First-principles data

We ran r²SCAN on PbTiO4 (space group I41md) (remark: has imaginary modes; without LO-TO splitting) and found that its highest optical phonon frequency at Γ is 726 cm-1. We ran r²SCAN on TbPtSb (space group F-43m) and found that its conduction-band Fröhlich electron–phonon coupling constant is 0.027, its stabilisation energy of the electron polaron is 0.45 meV, its conduction-band polaron mass is 0.053 m0, its hole polaron coupling constant (Froehlich alpha) is 0.057, its hole polaron stabilization energy is 0.97 meV and its polaron-renormalised hole mass is 0.25 m0. We ran HSE06 with spin–orbit coupling on hole carriers in cubic perovskite potassium magnesium hydride and found that its Seebeck coefficient S at T = 600 K and doping concentration 1e+18 cm⁻³ is 651 μV K⁻¹, its Seebeck coefficient S at T = 600 K and doping concentration 1e+19 cm⁻³ is 453 μV K⁻¹, its Seebeck coefficient S at T = 600 K and doping concentration 1e+20 cm⁻³ is 260 μV K⁻¹ and its Seebeck coefficient S at T = 600 K and doping concentration 1e+21 cm⁻³ is 101 μV K⁻¹. When hole carriers in D022 tantalum trialuminide (space group I4/mmm) is calculated with r²SCAN with spin–orbit coupling (remark: The undoped crystal's own electrons and holes change the coefficient by 10 μV/K or more up to 10²¹ per cm³ at 300 K, up to 10²¹ at 600 K and up to 10²¹ at 900 K, and the second set's often at heavier doping and lower temperature too. Those values, of which some even have their sign reversed, hang on the overlap, and on giving electrons and holes the same relaxation time. HSE06 gives these bands no gap), the Seebeck coefficient S at T = 900 K and doping concentration 1e+18 cm⁻³ is -7 μV K⁻¹, the Seebeck coefficient S at T = 900 K and doping concentration 1e+19 cm⁻³ is -6 μV K⁻¹, the Seebeck coefficient S at T = 900 K and doping concentration 1e+20 cm⁻³ is -1 μV K⁻¹ and the Seebeck coefficient S at T = 900 K and doping concentration 1e+21 cm⁻³ is 41 μV K⁻¹. When Ti3SeCl7 (space group P3) is calculated with r²SCAN+U+rVV10, the isochoric specific heat capacity (298 K) is 0.536 J g⁻¹ K⁻¹. We ran r²SCAN on AgCuCdSiSe4 (space group I-4) and found that its Fröhlich binding energy for holes is 16 meV and its electron Fröhlich polaron binding energy is 6 meV. We ran r²SCAN on Ag2AlBS4 (space group I-4) and found that its n_o is 2.493 and its refractive index n_c (E ∥ c) is 2.395. We ran GGA-PBEsol on BaCu8As4 (space group I4/m) and found that its plasma frequency is 3.4 eV, its RMS Fermi speed is 0.46 ×10⁶ m/s, its total DOS at the Fermi level (both spins) is 0.33 per eV per atom, its electron–phonon coupling constant λ is 0.33, its transport electron-phonon coupling constant is 0.34 and its median phonon energy weighted by α_tr²F(ω)/ω is 13 meV. We ran r²SCAN on K2Sn2Si2O7 (space group P-3m1) and found that its rms displacement of O along c at 298 K is 0.104 Å and its r.m.s. amplitude of thermal vibration of O transverse to the c-axis at T = 298 K is 0.104 Å. We ran HSE06 with spin–orbit coupling on AuSiP (space group R3m) and found that its thermoelectric power of the undoped crystal at 900 K with density-of-states scattering is -716 μV K⁻¹. When Ag3TaSe4 (space group P-43m) is calculated with r²SCAN+rVV10 and r²SCAN, the frequency of the strongest Raman-active phonon is 173 cm-1, the area percentage of the strongest Raman peak is 43, the scattering efficiency of the strongest Raman line is 1200 ×10⁻⁹ per cm per sr, the Raman efficiency (total) is 2700 ×10⁻⁹ per cm per sr and the directionally averaged high-frequency permittivity is 5.17. We ran HSE06 with spin–orbit coupling on hole carriers in SrCa3S4 (space group Cmmm) and found that its Seebeck coefficient S at T = 600 K and doping concentration 1e+18 cm⁻³ is 639 μV K⁻¹, its Seebeck coefficient S at T = 600 K and doping concentration 1e+19 cm⁻³ is 441 μV K⁻¹, its Seebeck coefficient S at T = 600 K and doping concentration 1e+20 cm⁻³ is 253 μV K⁻¹ and its Seebeck coefficient S at T = 600 K and doping concentration 1e+21 cm⁻³ is 107 μV K⁻¹.